Calculations on GeH4 adsorbate on hydroxylated rutile SnO2(110) with surface densities of 4.7 nm⁻² terminal OH and 4.7 nm⁻² bridging OH (coverage 0.78 per nm², intact) with ωB97M-V//r2SCAN+rVV10 (remark: not checked against measurements; depends on the slab's thickness) yield an adsorption energy, negative when adsorption is favourable of -0.27 eV.

Calculations on a Zn atom (bonded to 4 O at 1.92 to 2.04 Å) (the 2nd highest in coupling of 3 such) in amorphous In-Ga-Zn oxide (In:Ga:Zn = 5:1:3) (defect-free, quenched sample 5) with LAK on r2SCAN geometries (remark: such values missed their lab check; a learned potential made the glass) yield a C_Q(⁶⁷Zn) of 19.0 MHz.

With G0W0@ωB97X-D3(BJ)//ωB97X-D3(BJ), we obtain for gaseous SiCl3(OMe) (name: trichloro(methoxy)silane) a binding energy of occupied level 7, counted from the highest, with levels of like energy grouped of 13.3 eV, a binding energy of occupied level 8, counted from the highest, with levels of like energy grouped of 14.8 eV, a binding energy of occupied level 9, counted from the highest, with levels of like energy grouped of 16.4 eV, a binding energy of occupied level 10, counted from the highest, with levels of like energy grouped of 16.5 eV, a binding energy of occupied level 11, counted from the highest, with levels of like energy grouped of 16.6 eV and a binding energy of occupied level 12, counted from the highest, with levels of like energy grouped of 18.5 eV.

Calculations on interstitial N next to a vacancy of Nb in Al3Nb (I4/mmm) (D022 structure) with r2SCAN yield a relaxation volume V_rel calculated with a supercell of 256 lattice sites of -0.4 Å^3, a shortest defect–Al distance of 1.94 Å, a d(N–vac) of 1.78 Å and a Bader charge of the N defect atom of -2.73 e.

With r2SCAN+rVV10, we obtain for the reaction OH* + H2O2 → OOH* + H2O (surface group's replacement) on hydroxylated wurtzite ZnO(0001), OH_br density = 5.6 nm⁻² (br = bridging) (1.08 nm² cell) (remark: not checked against measurements; the polar slab has an unscreened field; the product isn't quite the equation's) a reaction energy from separated reactants to separated products of -0.68 eV, an E(adsorbed products) − E(separated reactants), before desorption of -1.67 eV and a product desorption energy of 0.99 eV.

With rev-vdW-DF2, we obtain for the reaction MoCp2Cl2* + Al* → MoCp2Cl* + AlCl* on Mo(110) precovered with 14.3 Al per nm² (1.75 nm² cell) (remark: the barrier may be too high, as the path starts above the reactants' lowest state; a lower path, on which other bonds change too, may exist) a transition-state Mo–Cl bond length for the bond being broken of 2.48 Å, a Cl–Al distance in the transition state, forming bond of 3.20 Å, an imaginary frequency of the transition state (magnitude, rigid slab) of 20 cm^-1, a Bader charge on the adsorbate in the transition state (net) of -1.65 e and a ZPE correction to the forward barrier of -0.07 eV.

Calculations on the reaction Si-Si + H2S → Si-SH + H-Si of one molecule with one Si-Si bond in hydrogenated amorphous silicon carbide (SiC:H) with 42% H (modelled as Si40C44H60) (at one 2.47 Å bond picked as typical, with the attacked Si bonded to 3 C and 1 Si, and the leaving Si to 3 C and 1 Si at angles of 101°, 110° and 119° to the bond) with PBE0-D3(BJ) on r2SCAN+rVV10 geometries (remark: the same calculation in r2SCAN+rVV10 missed its lab check on reaction energies; the glass is a bond-switching model) yield a ΔE_rxn (vs. free molecule + empty glass, negative = favourable) of 0.17 eV.

With RPBE//r2SCAN+rVV10, we obtain for the etch reaction ZnF2(s) + CH3CN(g) → ZnF2(CH3CN)(g) of bulk ZnF2 crystal (P42/mnm) (remark: only r2SCAN+rVV10 has a lab check's verdict) an overall reaction energy per removed atom of 0.88 eV.

With r2SCAN-D4/SMD//B3LYP-D4, we obtain for the aqueous reaction of water with the AlN model cluster Al(OH)F(H2O)-NHAl(OH)2(H2O) that breaks the Al–N bond (3 further explicit waters, in pure water, hydrolysis) (remark: this method missed its lab check; the metal has fewer neighbors than in many solids, so may react far more easily than its film; the metal may hold too few waters; ωB97M-V's barriers on metals are below measured ones; forms with a further bridge, which can be much lower, were left out) a Gibbs free energy barrier at 25 °C (largest rise from the reactants or any preceding minimum) of 48.9 kJ mol⁻¹ and a log10 of the Eyring rate constant per bond (s⁻¹) in pure water at 25 °C of 4.2.

With ωB97M-V/C-PCM//B3LYP-D4, we obtain for H2F3⁻-mediated Si–N bond breaking in the Si(NHSiH3)2(NH2)-NH2 cluster model of silicon nitride in water (3 further explicit waters, etchant at 1 mol/L, associative path) (remark: this method missed its lab check; the change with temperature is unreliable; another path, with a much lower barrier, may be taken instead; a deeper minimum may come first, from which it would be higher; ωB97M-V's Si-N barriers are far below those from measured etch rates) a base-10 logarithm of the per-bond Eyring rate in s⁻¹ at 80 °C and an etchant concentration of 1 mol L⁻¹ of 6.5.

With HSE06, we obtain for a defect pair of Ti substituting for Si and interstitial O in 4H-SiC (4H polytype, charge -1, spin 1/2, on the quasi-cubic site of Si, about Cs symmetry, nucleus: Si with 4 C at 1.84 to 1.91 Å, 2.97 Å from the atom with the most spin, mean of 2 alike) (remark: this charge is never the stable one; sensitive to the k-mesh; rough, as it's sensitive to the k-mesh; the isotropic part lacks core polarization) a ²⁹Si A-tensor principal component of least magnitude of -5.31 MHz, a ²⁹Si A-tensor principal component of second-largest magnitude of -5.51 MHz and a ²⁹Si HF tensor principal value A_ii (largest in magnitude) of -11.2 MHz.

With PBEsol ΔSCF on r2SCAN+rVV10 geometries, we obtain for a surface O atom (bonded to Ga, and to Sn of the adsorbate; 0.7 Å above the adsorbate-free surface's top heavy atom) beside the adsorbed product of the step O-H* + O-Sn(NMe2)3* → (O)2Sn(NMe2)2* + HNMe2 (earlier: Sn(NMe2)4 binds at O-H and loses NMe2 as HNMe2) on a-InGaZnO4 with OH coverage of 6.9 nm⁻² (coverage 0.86 per nm²) (remark: its lab check passed, but had no case like this; one small patch, and a learned potential made the glass; the surface is metastable, as it has a lower form; the product may have lower forms) an O 1s binding energy (referenced to the vacuum level of the adsorbate-free surface, calibrated to one measured line) of 534.71 eV and a binding energy offset of the oxygen 1s photoemission peak from the substrate's own peak of 0.07 eV.

With r2SCAN, we obtain for a non-defective Al-O bond near the Al2O3-on-GaN(0001) interface (1.1 Å into the amorphous Al2O3 from interface 2, the N face, (000-1), of GaN against Al2O3, total charge 0, reaction: among the atoms of Al-O + HF, a step that breaks Al-O and O-H and forms Al-O and O-H) (remark: one path at one site in one model; not checked against measurements) an energy difference between final and initial states, E_f − E_i of 0.38 eV.

Calculations on the band of the rock of CH2 bonded to C and Ru (mixed with the wag of CH2 bonded to C and Ru; one mode per cell) at the reacting site after the step O-H* + Ru(EtCp)(dmpd) → O-Ru(dmpd)* + EtCpH (dmpd = 2,4-dimethylpentadienyl) on α-cristobalite SiO2(101) with a single-silanol density of 4.9 nm⁻² (1.6 nm² cell) with rev-vdW-DF2 (remark: not checked against measurements; the product may have lower forms) yield an integrated IR absorption intensity per cell, polarised along the surface normal of 6.5 km/mol.

Calculations on the reaction Sc(acac)3* + H* → Sc(acac)2* + Hacac* on Al/Sc-terminated Al3Sc(111) precovered with 6.9 H per nm² (2.03 nm² cell, Hacac: acetylacetone (enol), acac: acetylacetonate) with optB88-vdW//rev-vdW-DF2 (remark: the same calculation in rev-vdW-DF2 missed its lab check on clean surfaces' barriers; the saddle has no imaginary mode on a rigid slab; the layer rearranges into a higher form than its reference, and a lower one may exist; the search may have missed a lower arrangement of the layer; the barrier may be too low, as DFT didn't follow the whole path; DFT didn't follow the whole path) yield an E_act vs. separately adsorbed reactants of 2.21 eV.

Calculations on the recoil ejection of GeH from the surface of Si0.5Ge0.5(100) with Si–Ge dimers carrying OH on the Si and H on the Ge, the Si end alternating from side to side along the row (kick along the outward normal to the group GeH as a whole, which has 1 Ge-Ge and 2 Ge-Si bonds to the surface and whose Ge lies 2.12 Å below the highest atom, 1.22 nm² cell at 0 K, one trajectory after a recoil of 8.166 eV, the departing fragment being the kicked atoms with any ligands that hung on them, less any that have broken away) with r2SCAN molecular dynamics yield a F_max, restoring force on the departing fragment of 4.20 eV/Å and a rise of the departing fragment at the peak restoring force of 1.13 Å.